gaseous PtO, name: platinum monoxide; ωB97M-V//ωB97X-D3(BJ) (remark: may be wrong, to judge by measurements); adiabatic ionization energy: 9.63 eV
amorphous SiO2 with a methylated surface, used as a model of SiOCH, having 2.8 Si-CH3 and 1.4 OH per square nanometer, tricarbonyl(trimethylenemethane)ruthenium adsorbed on a full inhibitor layer of (dimethylamino)dimethyl(octyl)silane (bound by SiMe2(nOct)(NMe2) + H* → SiC10H23* + C2H7N; 0.7 per nm²), 1.45 nm² periodic slab model; optB88-vdW//r2SCAN+rVV10 (remark: not checked against measurements; one patch of a glass that a learned potential made; the slab may have a lower form); molecular adsorption energy (negative if bound): -0.73 eV
atomic I adsorbed on Si/Ti-terminated Ti5Si3(0001); r2SCAN+rVV10//rev-vdW-DF2 (remark: the same calculation in rev-vdW-DF2 missed its lab check on binding energies; run without spin, with rev-vdW-DF2's change with spin added; the program warned about an electronic state); harmonic free energy of adsorption at 10 Pa (200 °C): -3.18 eV; harmonic free energy of adsorption at 10 Pa (300 °C): -2.97 eV; harmonic free energy of adsorption at 10 Pa (400 °C): -2.76 eV
titanium trialuminide (I4/mmm), Mg impurity, rich conditions defined by equilibrium with the elemental solids or by vacancy formation energies falling to zero, other intermetallic or compound phases disregarded; r²SCAN (remark: this method missed its lab check; this route is in doubt); equilibrium activation energy of diffusion by Al vacancies, from its most stable site (Ti-rich): 2.94 eV; equilibrium activation energy of diffusion by Al vacancies, from its most stable site (Al-rich): 4.15 eV
Si-O hydrolysis aided by H2NCH2CH2NH2 (aqueous, SiO2 modeled as the cluster Si(OSiH3)F2-OSiH3), 1 M etchant, 3 more waters treated explicitly, associative channel; PBE0-D3(BJ)/SMD//B3LYP-D4 (remark: this method missed its lab check); Gibbs energy barrier at 25 °C (largest rise from the reactants or any minimum reached first): 42.5 kJ/mol; log10 of the Eyring rate per bond in s⁻¹ (25 °C, 1 mol/L of etchant): 5.4
bare W(110) slab, reaction MoO2Cl2 → MoO2Cl2* (between the inhibitors) at a full inhibitor layer of pyridine (bound by pyridine → C5H4N* + ½ H2; 4.7 per nm²), less one molecule per cell,, 1.48 nm² periodic slab model; r2SCAN+rVV10 (remark: not checked against measurements; the inhibitors move aside, over an unknown barrier; the top may be a constrained point on the way into the layer); transition-state energy (relative to the separated reactants): -1.44 eV; activation barrier (from the adsorbed state): 1.38 eV
an O vacancy with added N near the interface of amorphous HfO2 on amorphous In3GaZn2O8, 2.9 Å into the amorphous In3GaZn2O8 from interface 1; HSE06 (remark: one site in one model; shallow levels aren't counted; includes a wider rearrangement of the stack; its depth differs with its charge); stable charge with the Fermi level at the VBM of amorphous In3GaZn2O8: 4 e; stable charge with the Fermi level at the CBM of amorphous In3GaZn2O8: -1 e
β-Si3N4(0001) slab terminated by 6.0 NH2 and 6.0 NH per square nanometer of surface, surface Si atom (bonded to 3 N, and to F of the adsorbate; 1.5 Å below the adsorbate-free surface's top heavy atom) beside reacted MoF6 (split into F5H2MoN (with NH2 from the slab, with no bond to the surface) and F (on Si)), at a coverage of 0.67/nm²; HSE06 ΔSCF on r2SCAN+rVV10 geometries (remark: its lab check passed, but had no case like this; other products may be lower); core-level Si 2p3/2 binding energy (from the vacuum level of the adsorbate-free surface, calibrated to one measured line): 105.32 eV; core-level Si 2p3/2 binding-energy shift (relative to the substrate's own line): 0.64 eV
the gas-phase dissociation Mn(MeCp)(CO)2 → Mn(MeCp)(CO) + CO; r2SCAN-D4//ωB97X-D3(BJ) (remark: not checked against measurements; a ground state's spin is unsure); bond dissociation energy at 0 K: 1.73 eV
Ir–ring bond cleavage in adsorbed Ir(cyclo[C(CH2)CHCHCHCH]) on Ir(111), giving Ir* and cyclo[C(CH2)CHCHCHCH]*; harmonic transition-state theory on RPBE//rev-vdW-DF2; log10 of the forward rate constant in s⁻¹ (200 °C): -5.0; log10 of the forward rate constant in s⁻¹ (300 °C): -2.1; log10 of the forward rate constant in s⁻¹ (400 °C): -0.1; log10 of the backward rate constant in s⁻¹ (300 °C, per site at unit coverages): 4.2
initially bare (110)-oriented rutile TiO2 after replacement of 0.9 × 10¹⁴ O atoms/cm² with 2 Br per atom removed, reaction O(surface) + Br2(g) → 2 Br(surface) + 1/2 O2(g), in-plane supercell area: 1.15 nm2; rev-vdW-DF2//r2SCAN+rVV10 (remark: not checked against measurements; a rebuilt layer, which a real surface needn't reach; sensitive to the slab's thickness); mean reaction energy (from zero up to this coverage): 0.39 eV
H-terminated Si(100)-(2×1) (initially one H per dimer atom) with 6.8 H atoms per nm² replaced by F, recoil ejection of F from the surface, single recoil event of 6.914 eV, outermost F knocked outward at 0° to the surface normal, 1 F-Si bond to the substrate, 1.18 nm² supercell at 0 K; r2SCAN molecular dynamics; magnetic moment within the F's atomic spheres (at 6.73 fs): 0.00 μB; magnetic moment within the F's atomic spheres (at 14.88 fs): 0.00 μB; magnetic moment within the F's atomic spheres (at 25.39 fs): 0.36 μB; magnetic moment within the F's atomic spheres (at 36.53 fs): 0.52 μB; magnetic moment within the F's atomic spheres (at 53.04 fs): 0.58 μB; magnetic moment within the F's atomic spheres (at 72.19 fs): 0.61 μB
amorphous In-Ga-Zn oxide (In:Ga:Zn = 2:1:2), O atom (bonded to 3 In and 1 Zn; 2.73 Å from the defect) at interstitial H (charge -1; as H on metal; nearest metals In at 1.9 Å, In at 2.0 Å, Zn at 3.1 Å, Zn at 3.2 Å and In at 3.3 Å); r²SCAN (remark: not checked against measurements; a learned potential made the glass; the structure isn't a minimum in HSE06; usually not the lowest form at this charge; without the cell's charged background, about 0.2 eV higher per unit of positive charge; with the core hole its sign may differ); initial-state O 1s binding-energy shift (relative to its element's mean in the defect-free film): -0.02 eV; initial-state O 1s binding-energy shift (relative to the same atom without the defect): -0.13 eV
isolated neutral Br–Cd atom pair, state: lowest found, energy reference: free atoms; scalar-relativistic r2SCAN (remark: not checked against measurements); interaction energy (1.3 Å apart): 50.18 eV; interaction energy (1.4 Å apart): 32.61 eV; interaction energy (1.5 Å apart): 20.94 eV; interaction energy (1.6 Å apart): 13.09 eV; interaction energy (1.8 Å apart): 4.216 eV; interaction energy (2 Å apart): 0.269 eV
Mo(110) with an adatom, reaction Mo(CO)4* + CO(g) → Mo(CO)5* at the added Mo atom (originally bonded to 4 Mo), 1.75 nm² cell; RPBE//r2SCAN+rVV10 (remark: not checked against measurements; a ligand lies nearer to the terrace than to the adatom; a state may be metastable); reaction energy of the ligand's uptake: -1.52 eV
CH3NCNCH3 adsorbed on Si-terminated CoSi2(111) precovered with 5.4 Cl per nm², 1.12 nm² cell; optB88-vdW//rev-vdW-DF2 (remark: the same calculation in rev-vdW-DF2 missed its lab check on clean surfaces; the surface itself rearranges; the layer has a lower arrangement that the search missed); adsorption energy (negative if bound): -3.16 eV; change in adsorption energy from the clean surface (positive if weaker): -0.77 eV
B82-AlZr2 (P6_3/mmc); r2SCAN + Boltzmann transport with electron-phonon scattering (remark: this method missed its lab check on Hall coefficients for a constant mean free path); ordinary weak-field Hall coefficient at 295 K (negative if electron-like) (field along a): 0.617 ×10⁻¹⁰ m³/C; ordinary weak-field Hall coefficient at 295 K (negative if electron-like) (field along c): 5.29 ×10⁻¹⁰ m³/C; ordinary weak-field Hall coefficient at 295 K (negative if electron-like) (averaged over directions): 2.17 ×10⁻¹⁰ m³/C; phonon-limited Hall mobility at 295 K (from the means over directions): 3.8 cm²/(V s)
aqueous conversion of [Fe(SO3)(H2O)5]⁺ (octahedral, sextet, ligand bound by 1 O) to [Fe(HSO3)(OH)(H2O)4]⁺ (octahedral, sextet, ligand bound by 1 O, protonated at O), balanced by liquid water; ligand, in any protonation state: sulfite; LC-ωPBE-D3(BJ)/SMD//B3LYP-D4 with no outer waters (remark: not checked against measurements); standard Gibbs energy change at 25 °C: 6.8 kJ/mol
O⁻ production by DEA to gas-phase WOBr2 with WBr2 as the neutral fragment; PBE0-D3(BJ)//ωB97X-D3(BJ) (remark: not checked against measurements; a ground state's spin is unsure); thermochemical threshold energy at 0 K: 6.12 eV
third intermediate in the aqueous cleavage of the Si-N bond of Si(NH2)3-NHSiH3 (a cluster model of silicon nitride) by acid hydrolysis with H3O⁺, 3 further explicit waters, etchant at 1 mol/L, associative path; at this point: adduct; ωB97M-V/SMD//B3LYP-D4; Si-N Wiberg bond order (bond to the leaving group): 0.68; intrinsic atomic orbital charge on the central Si: 1.72 e; intrinsic atomic orbital charge on the leaving N: -1.19 e
Cu3Au-type Cu3Pd, r2SCAN-optimized geometry; r2SCAN + spin-orbit coupling + Boltzmann transport with a constant relaxation time (remark: the same calculation in r2SCAN missed its lab check on Hall coefficients for a constant mean free path); ordinary weak-field Hall coefficient at 295 K (negative if electron-like): -0.917 ×10⁻¹⁰ m³/C
gas-phase reaction Al(N(CH3)2)(CH3)2 → AlH(CH3)2 + CH3NCH2; r2SCAN-D4//PBE0-D3(BJ) (remark: the same calculation in ωB97M-V missed its lab check on main-group barriers; the saddle lies below the separated products); activation enthalpy at 298 K (one step): 146.7 kJ/mol
nickel monosilicide (Pnma), MnP structure with b < a < c, under uniaxial tensile stress in the [001] direction; r²SCAN; Young's modulus (at small strain): 152 GPa
aqueous half-reaction [RuO3(OH)(H2O)]⁻ + H2O + 2 H⁺ + 2 e⁻ ⇌ [Ru(OH)5(H2O)]⁻; ωB97M-V/C-PCM//B3LYP-D4 with no outer waters (remark: the same calculation in ωB97M-V/SMD missed its lab check); standard reduction potential vs SHE: 1.10 V